Ra2HfTiO6 [Fm-3m], (110) surface; r2SCAN; surface energy γ: 1.21 J m⁻²
Ta7Sb [F4132], (111) surface; r2SCAN; surface energy γ: 2.20 J m⁻²
Ge5 O20 Si2 Sn3 [P2, no. 3], (021) surface; r2SCAN; surface energy γ: 1.42 J m⁻²
Mo2 V3 W6 [C2/m, no. 12], (510) surface; r2SCAN; surface energy γ: 3.51 J m⁻²
F1 O1 [C2/c, no. 15], (20-1) surface; r2SCAN+rVV10; surface energy γ: 0.13 J m⁻²
As1 Cd1 P1 Zn1 [P2₁2₁2₁, no. 19], (100) surface; r2SCAN; surface energy γ: 0.56 J m⁻²
rhombohedral GeSe [R3m], (02-21) surface; r2SCAN+rVV10; surface energy γ: 0.48 J m⁻²
Fe1 Mn3 Si4 [R3, no. 146], (3-1-21) surface; r2SCAN; surface energy γ: 1.89 J m⁻²
Mn5 Pt7 [Pmmm, no. 47], (100) surface; r2SCAN; surface energy γ: 2.01 J m⁻²
Cs5 K1 O7 Ti2 [P2₁, no. 4], (110) surface; r2SCAN; surface energy γ: 0.34 J m⁻²
half-Heusler LuNiSb, (210) surface, no spin; r2SCAN; surface energy γ: 1.55 J m⁻²
LuYO3 [P63/mmc], (10-10) surface; r2SCAN; surface energy γ: 1.10 J m⁻²
Br3 I2 Li1 O4 W2 [C2/c, no. 15], (100) surface; r2SCAN+rVV10; surface energy γ: 0.10 J m⁻²
BaSiO3 [C2/c], (110) surface; r2SCAN; surface energy γ: 0.67 J m⁻²
strontianite (SrCO3) [Pnma], (101) surface; r2SCAN; surface energy γ: 0.53 J m⁻²
Ag1 As2 Ga1 P2 Si2 [C2, no. 5], (010) surface; r2SCAN (remark: may be polar); surface energy γ: 0.82 J m⁻²
Ba3 O1 Si1 [I4/mcm, no. 140], (112) surface; r2SCAN; surface energy γ: 0.53 J m⁻²
Bi1 Pb1 Sc3 Te1 [P6₃mc, no. 186], (10-10) surface; r2SCAN+rVV10; surface energy γ: 0.94 J m⁻²
N2 O5 Ti4 [P-1, no. 2], (021) surface; r2SCAN; surface energy γ: 1.14 J m⁻²
Ca1 O3 Zr1 [R-3, no. 148], (10-14) surface; r2SCAN; surface energy γ: 1.08 J m⁻²
Zn4P6N12S [I-43m], (310) surface; r2SCAN (remark: may be polar); surface energy γ: 2.20 J m⁻²
Bi2 Ca1 O4 [P-1, no. 2], (001) surface; r2SCAN; surface energy γ: 0.06 J m⁻²
Mg2Sn2As3P [C2], (31-1) surface; r2SCAN+rVV10; surface energy γ: 0.81 J m⁻²
Nb1 Se3 Tl1 [Cmc2₁, no. 36], (011) surface; r2SCAN+rVV10; surface energy γ: 0.34 J m⁻²